DFT results

ordered Sn₀.₁₂₅Ge₀.₇₅Si₀.₁₂₅ in I4̄ by r2SCAN+D3(BJ) => energy of formation 0.03 eV per atom
Cd₂HgTe₃ in Imm2 by GGA-PBEsol => energy of formation -0.30 eV per atom
Zr₅RuFe₄ in P4/mmm, (101) slab, 12.4 Å slab by GGA-PBEsol => density of states within about 0.2 eV of the Fermi level 0.863 states/eV per atom, spin polarisation near the Fermi level -0.44 %, largest spin moment on one atom 2.539 μB
Ca2SCl2 in R-3m, sheet, 1 layer by HSE06+D3 => calculated smallest direct gap 5.492 eV
MnRh₄NiGa₂ in P4/mmm, neutral Ga vacancy defect (Vac_Ga) (site 2 of 2), 32 atoms per supercell, pure elements as reference by r²SCAN => defect formation energy 4.10 eV
Pt3Ni4 in R3m by PET-OMat-S (machine-learned potential) => elastic constant C44 66.49 GPa, Poisson's ratio (Hill average) 0.328, longitudinal speed of sound in a polycrystal 4.705 km/s, transverse speed of sound in a polycrystal 2.382 km/s, elastic Debye temperature 336.6 K
Mg5Zn4Al4 in I4/m, (101) surface, 3.8 Å film by r²SCAN => surface energy 0.96 J/m²
In₃P₂Sb in Cmc2₁, (110) slab, 4.2 Å slab by PET-OMAD-S (machine-learned potential) => surface energy 0.46 J/m²
Sr₂MgAl₇ in P4̄m2, Al-site Si (Si_Al) (site 3 of 5), sublattice concentration 1/28 by r²SCAN => substitution energy 0.36 eV
Zn₂Sn₂NAs₃ in C2, As-site P (P_As) (site 1 of 2), sublattice concentration 1/12 by r²SCAN => lattice constant a 12.33 Å, lattice constant b 5.610 Å, lattice constant c 5.563 Å, mean distance from the doped site to its 4 nearest neighbours 2.523 Å, change in volume per atom -0.687 %
Sc₂LiAgHf₂Se₈ in Imm2 by HSE06 => density 5.731 g/cm³, mean distance to the nearest neighbour 2.602 Å, lattice constant a 7.822 Å, lattice constant b 7.923 Å, lattice constant c 11.16 Å, mean distance from Li to its 4 nearest neighbours 2.553 Å
HfTiSSe3, sheet by r2SCAN+D3(BJ)-ATM => electron affinity 5.45 eV
V₃B₂ in P4/mbm, B-site F (F_B), sublattice concentration 1/12 by AM05 => density of states within about 0.4 eV of the Fermi level 0.423 states/eV per atom
TlCrO₂Cl₂ in Pmm2, 2D sheet, number of layers: 2 by r²SCAN (remark: doubtful) => electron affinity 6.33 eV
V₃IrRh in Cmmm by MACE-MPA-0 (machine-learned potential) => volume 13.6 Å³ per atom
Zr₂In₉ in P3̄, neutral In vacancy defect (Vac_In) (11-fold site), 33-atom simulation cell, In-rich chemical potentials by LDA (remark: doubtful: it includes the strain energy of another functional's geometry) => defect formation energy 0.76 eV
Ca₂Pt₃Cu in R3̄m, neutral Pt-on-Ca antisite (Pt_Ca), 24 atoms per supercell, pure elements as reference by SevenNet-l3i5 (machine-learned potential) => defect formation energy 1.89 eV
TaMoN in P4/nmm, Ta-site vanadium, sublattice concentration 1/8 by r²SCAN => density of states within about 0.4 eV of the Fermi level 0.295 states/eV per atom
Sr₂IrAuC in P4/mmm, C-site P (P_C), sublattice concentration 1/6 by SevenNet-0 (machine-learned potential) => substitution energy -0.80 eV
La₆Co₂Pd in P3̄1m, (112̄0) slab, 10.4 Å slab by HSE12s => density of states within about 0.2 eV of the Fermi level 0.820 states/eV per atom
Sc3BiSbTe in C2 by r²SCAN => density of states within about 0.4 eV of the Fermi level 0.466 states/eV per atom, energy of mixing from Sc3Sb2Te and Sc3Bi2Te in the C2/c structure 0.101 meV/atom
Hf₃ZrS₅Te₃ in P3m1, neutral Te-on-S antisite (Te_S) (site 1 of 5), 48 atoms per supercell, pure elements as reference by r2SCAN+D3(BJ)-ATM (remark: doubtful: it includes the strain energy of another functional's geometry) => defect formation energy 1.44 eV
CaTl2Br4 in C2/m by r²SCAN => volume 34.7 Å³ per atom
β-Y2Si2O7 in C2/m, Sn substituting for Si, 1 in 6 by GGA-PBEsol => calculated widest gap near the Fermi level 4.261 eV, calculated gap between filled and empty levels 4.261 eV